{"compound": "Ag3ZnLaSi2", "space_group": "Amm2, orthorhombic", "method": "N12", "remark": "doubtful: it includes the strain energy of another functional's geometry", "heat of formation [eV atom⁻¹]": -0.4}
{"compound": "NiRu2Nb", "space_group": "P4/mmm, tetragonal", "method": "MACE-MPA-0 (machine-learned potential)", "heat of formation [eV atom⁻¹]": -0.2}
{"compound": "AlMoV2", "space_group": "P42/mmc, tetragonal", "method": "HSE", "remark": "doubtful: it includes the strain energy of another functional's geometry", "heat of formation [eV atom⁻¹]": -0.2}
{"compound": "Cs2SCl2Br4", "space_group": "I4/mmm, tetragonal", "method": "GGA-PBEsol", "average volume per atom [Å3/atom]": 32}
{"compound": "SrI2", "space_group": "P63/mmc, hexagonal", "method": "RPA@r2SCAN", "heat of formation [eV atom⁻¹]": -1.9, "experiment": "SrI2 (Pbca): formation enthalpy = -563.1 kJ/mol (298 K)"}
{"compound": "AlIr6Zr", "space_group": "P4/mmm, tetragonal", "method": "r²SCAN", "mass density [g/cc]": 17.85, "avg. NN distance r_NN [Å]": 2.711, "length of lattice vector a [Å]": 3.920, "c lattice constant [Å]": 7.698, "⟨d⟩ from the Ir site to its 12 NNs [Å]": 2.755}
{"compound": "PbK2Ge2Te4", "space_group": "C2/m, monoclinic", "method": "SevenNet-0 (machine-learned potential)", "lowest q = 0 optical phonon frequency ν_opt (minus sign if imaginary) [cm⁻¹]": -30.62}
{"compound": "Ti3MoSi4C8", "space_group": "R3m", "system": "at 3 GPa", "method": "r²SCAN", "length of lattice vector a [Å]": 3.147, "c lattice constant [Å]": 64.41, "mass density [g/cc]": 4.039, "avg. NN distance r_NN [Å]": 1.924, "d_min(Si–first shell) [Å]": 1.872, "largest Si–ligand distance in the first coordination shell [Å]": 1.940}
{"compound": "Sc2SeTe2", "space_group": "R-3m, rhombohedral", "system": "+0.8% (0001) biaxial strain", "method": "HSE", "calculated direct gap E_g,dir [eV]": 1.855}
{"compound": "AuZrPO5", "space_group": "C2/c", "system": "on the lattice of AgZrPO5", "method": "GGA-PBEsol", "calculated electronic band gap [eV]": 2.0}
{"compound": "AlGa4In2P7", "space_group": "R3m, rhombohedral", "method": "TASK", "calculated direct gap E_g,dir [eV]": 2.073}
{"compound": "PtCuRuTa", "space_group": "Pmmm, orthorhombic", "method": "SevenNet-0 (machine-learned potential)", "remark": "doubtful: it relaxed to a cell whose proportions differ from the given one's by over 8%", "isotropic shear modulus μ (Hill approximation) [GPa]": 47.76, "E_VRH [GPa]": 134.4, "Poisson's ratio (Hill)": 0.407, "longitudinal wave velocity of the polycrystalline aggregate [km s⁻¹]": 4.497, "S-wave velocity of the polycrystalline material [km s⁻¹]": 1.777, "θ_D from the mean sound velocity [K]": 243.9}
{"compound": "Sn3CdS4", "space_group": "Pm-3m", "system": "-0.8% biaxial strain in the (001) plane", "method": "r²SCAN", "average DOS within approximately ±0.2 eV of the Fermi level [states/eV per atom]": 0.131, "ΔE vs. the undeformed cell [meV per atom]": 1.664, "average in-plane stress (tensile positive) [GPa]": -1.302}
{"compound": "Sc10Sb3As5Te2", "space_group": "Amm2, orthorhombic", "method": "r²SCAN", "mass density [g/cc]": 5.185, "avg. NN distance r_NN [Å]": 2.734, "length of lattice vector a [Å]": 5.705, "unit-cell parameter b [Å]": 5.705, "c lattice constant [Å]": 28.42, "⟨d⟩ from the As site to its 6 NNs [Å]": 2.805}
{"compound": "SnMoTe4", "space_group": "Cmc21, orthorhombic", "method": "rev-vdW-DF2", "heat of formation [eV atom⁻¹]": 0.0}
{"compound": "Ag2Nb2SeS5", "space_group": "Cm", "method": "GGA-PBEsol", "calculated electronic band gap [eV]": 0.0}
{"compound": "AgV", "space_group": "P21/m, monoclinic", "method": "GGA-PBEsol", "mass density [g/cc]": 8.825, "avg. NN distance r_NN [Å]": 2.568, "length of lattice vector a [Å]": 2.678, "unit-cell parameter b [Å]": 2.693, "c lattice constant [Å]": 8.296, "angle β between the conventional lattice vectors a and c [°]": 92.80}
{"compound": "Ag3Pd", "space_group": "P63/mmc, hexagonal", "method": "SevenNet-l3i5 (machine-learned potential)", "average volume per atom [Å3/atom]": 17}
{"compound": "SnZnSe", "space_group": "P3m1, trigonal", "method": "OFR2", "average volume per atom [Å3/atom]": 22}
{"compound": "ordered Li0.5Na0.5TaO3", "space_group": "Amm2, orthorhombic", "method": "LAK", "remark": "doubtful: it includes the strain energy of another functional's geometry", "heat of formation [eV atom⁻¹]": -3.0}
{"compound": "ZrAl2BaO6", "space_group": "R-3, rhombohedral", "method": "r²SCAN", "mass density [g/cc]": 4.353, "avg. NN distance r_NN [Å]": 1.993, "length of lattice vector a [Å]": 5.147, "c lattice constant [Å]": 18.88, "⟨d⟩ from the Zr site to its 6 NNs [Å]": 2.096}
{"compound": "TaAsTe", "space_group": "Immm, orthorhombic", "method": "PET-MAD-S 1.6 (machine-learned potential)", "bulk modulus B [GPa]": 96}
{"compound": "PbZr2P", "space_group": "P63/mmc, hexagonal", "system": "-1.5% biaxial strain in (10-10), no Poisson relaxation", "method": "BLYP", "remark": "doubtful: the average over energy may be far from the value at the Fermi level itself, and can even change the other way", "average DOS within approximately ±0.2 eV of the Fermi level [states/eV per atom]": 0.741}
{"compound": "Ta5Mo3", "space_group": "P4/mmm, tetragonal", "method": "GGA-PBEsol", "average DOS within approximately ±0.2 eV of the Fermi level [states/eV per atom]": 0.869}
{"compound": "Ni3Pd2PtCo4", "space_group": "P4mm, tetragonal", "system": "P = 5 GPa", "method": "v2-sregTM", "calculated electronic band gap [eV]": 0.0}
{"compound": "BaSiF6", "space_group": "R-3, rhombohedral", "system": "in the SrSiF6 lattice", "method": "HSE", "remark": "doubtful: it relaxed to a cell whose proportions differ from the given one's by over 8%", "calculated direct gap E_g,dir [eV]": 9.722, "directional harmonic mean hole mass ⟨1/m_h*⟩⁻¹ [mₑ]": 4.886, "median photon energy of the optical transitions [eV]": 19.37}
{"compound": "Cu2Ni2Co3", "space_group": "C2/m, monoclinic", "method": "HSE", "net magnetic moment μ [Bohr magnetons per atom]": 1.1}
{"compound": "NiCo3Ti2SiGe3", "space_group": "P1, triclinic", "system": "-2% [100] uniaxial strain", "method": "HSE", "average DOS within approximately ±0.2 eV of the Fermi level [states/eV per atom]": 0.394, "ΔE vs. the undeformed cell [meV per atom]": 4.565, "σ (uniaxial, tension positive) [GPa]": -5.765}
{"compound": "Be2CdTe3", "space_group": "I4/mmm", "method": "HSE", "average volume per atom [Å3/atom]": 23}
{"compound": "In3PAs2", "space_group": "Pm, monoclinic", "system": "Pm ordering, 50% unlike pairs", "method": "HSE", "mass density [g/cc]": 5.285, "avg. NN distance r_NN [Å]": 2.595, "length of lattice vector a [Å]": 7.394, "unit-cell parameter b [Å]": 4.271, "c lattice constant [Å]": 10.45, "angle β between the conventional lattice vectors a and c [°]": 90.01}
{"compound": "HfFe5B2", "space_group": "Immm", "method": "TM", "net magnetic moment μ [Bohr magnetons per atom]": 1.2}
{"compound": "BaO4", "space_group": "C2/c", "method": "OFR2", "calculated electronic band gap [eV]": 0.0}